Computed values

| Compound | Space group | Case | Method | Remark | Result |
|---|---|---|---|---|---|
| H2CdGeO4 | Pm | -3% biaxial (001) strain at constant perpendicular cell length | SevenNet-l3i5 (machine-learned potential) | - | elastic strain energy 14.51 meV per atom; mean in-plane stress σ_∥ (positive = tensile) -9.542 GPa |
| langasite-type Ba3Ga3Si2NbO14 | - | strained +1.8% in shear between [1-100] and [0001] | PET-OMat-S (machine-learned potential) | - | elastic strain energy 0.750 meV per atom; σ_shear 0.894 GPa |
| Na2TaNbO6 | R3 | under uniaxial strain of -0.5% in the [0001] direction | PET-OMAD-S (machine-learned potential) | - | elastic strain energy 0.145 meV per atom; uniaxial tensile stress (negative in compression) -0.809 GPa |
| MgBi2TiO6 | R3 | +0.8% biaxial strain in the (0001) plane | LDA | - | elastic strain energy 1.351 meV per atom; mean in-plane stress σ_∥ (positive = tensile) 2.562 GPa |
| Rb2AgMnF6 | Fm-3m | under uniaxial strain of +0.8% in the [111] direction | PET-OMat-S (machine-learned potential) | - | elastic strain energy 0.143 meV per atom; uniaxial tensile stress (negative in compression) 0.334 GPa |
| Co8Ge5Si3 | R3 | strained +4.5% in shear between [0001] and [1-100] | SevenNet-0 (machine-learned potential) | - | elastic strain energy 4.117 meV per atom; σ_shear 2.464 GPa |
| TaNbV | Imma | under biaxial strain of -1.5% in the (001) plane | PET-OMat-S (machine-learned potential) | - | elastic strain energy 4.695 meV per atom; mean in-plane stress σ_∥ (positive = tensile) -2.979 GPa |
| InSbTe3 | - | ultrathin sheet, both in-plane lattice constants changed by +3% | PET-MAD-S 1.6 (machine-learned potential) | - | elastic strain energy 13.49 meV per atom; average in-plane stress σ_2D (+ tensile, − compressive) 2.131 N/m |
| PbGeP2 | P3m1 | under biaxial strain of -3.6% in the (0001) plane | r2SCAN+D3(BJ) | - | elastic strain energy 31.11 meV per atom; mean in-plane stress σ_∥ (positive = tensile) -5.348 GPa |
| Mg2Pt2TlHgSi2 | P3m1 | under biaxial strain of +0.8% in the (0001) plane | SevenNet-l3i5 (machine-learned potential) | - | elastic strain energy 1.100 meV per atom; mean in-plane stress σ_∥ (positive = tensile) 1.083 GPa |
| Ti2CN | P4/mmm | +2% uniaxial strain along [100], other dimensions held | PET-OMat-S (machine-learned potential) | - | elastic strain energy 5.600 meV per atom; uniaxial tensile stress (negative in compression) 9.007 GPa |
| YAlO3 | R-3c | under biaxial strain of +1% in the (0001) plane | MACE-MPA-0 (machine-learned potential) | - | elastic strain energy 3.034 meV per atom; mean in-plane stress σ_∥ (positive = tensile) 4.633 GPa |
| SnGeN2 | Ima2 | +3% biaxial strain in the (010) plane, other dimensions held | PET-OMat-S (machine-learned potential) | - | elastic strain energy 18.84 meV per atom; mean in-plane stress σ_∥ (positive = tensile) 6.586 GPa |
| In2AsSb | R3m | under uniaxial strain of +2% in the [1-100] direction | MACE-MPA-0 (machine-learned potential) | - | elastic strain energy 2.047 meV per atom; uniaxial tensile stress (negative in compression) 1.002 GPa |
| 4H-SiC | - | under biaxial strain of +2.4% in the (0001) plane | RPBE | - | elastic strain energy 20.73 meV per atom; mean in-plane stress σ_∥ (positive = tensile) 12.31 GPa |
| Mg2CuO3 | Immm | -0.8% uniaxial strain along [010] | MACE-MPA-0 (machine-learned potential) | - | elastic strain energy 0.313 meV per atom; uniaxial tensile stress (negative in compression) -1.318 GPa |
| MgHg3Ge2Se8 | C2 | -0.8% biaxial strain in the (001) plane | PET-OMat-S (machine-learned potential) | - | elastic strain energy 0.705 meV per atom; mean in-plane stress σ_∥ (positive = tensile) -0.516 GPa |
| FeGe2 | Fmmm | strained +1.5% in shear between [100] and [001] | SevenNet-0 (machine-learned potential) | - | elastic strain energy -0.012 meV per atom; σ_shear -0.026 GPa |
| BaSrTi2O6 | Cm | +1.6% biaxial (010) strain at constant perpendicular cell length | PBEsol | - | elastic strain energy 5.483 meV per atom; mean in-plane stress σ_∥ (positive = tensile) 4.519 GPa |
| In3GaP4 | Pmm2 | under biaxial strain of +1.5% in the (001) plane | PET-MAD-S 1.6 (machine-learned potential) | - | elastic strain energy 3.072 meV per atom; mean in-plane stress σ_∥ (positive = tensile) 1.335 GPa |
| WMo | P2/m | +3% biaxial (001) strain at constant perpendicular cell length | PET-OMAD-S (machine-learned potential) | - | elastic strain energy 50.72 meV per atom; mean in-plane stress σ_∥ (positive = tensile) 16.40 GPa |
| GeSn5N8 | Pm | under biaxial strain of +1% in the (001) plane | PBE | - | elastic strain energy 1.516 meV per atom; mean in-plane stress σ_∥ (positive = tensile) 1.488 GPa |
| GeSe | - | ultrathin sheet, both in-plane lattice constants changed by -1% | PBE+D3 | - | elastic strain energy 1.572 meV per atom; average in-plane stress σ_2D (+ tensile, − compressive) -0.437 N/m |
| Ti8Si5Ge3 | P2/m | under uniaxial strain of +2% in the [001] direction | PET-OMAD-S (machine-learned potential) | doubtful | elastic strain energy 3.369 meV per atom; uniaxial tensile stress (negative in compression) 3.727 GPa |